DFT results

| Formula | System | Theory | Remark | Absolute IR intensity A per cell (E-field perpendicular to the surface) [km/mol] |
|---|---|---|---|---|
| amorphous SiO2 with 4.1 OH per nm² | band of the O-H stretch of weakly hydrogen-bonded OH bonded to Si (one mode per cell) at the reacting site after the step O-H* + O-MoOCl3* → (O)2MoOCl2* + HCl (earlier: MoOCl4 binds at O-H and loses Cl as HCl), 1.5 nm² cell | rev-vdW-DF2 | not checked against measurements; one small patch, and a learned potential made the glass; the product may have lower forms | 4.0 |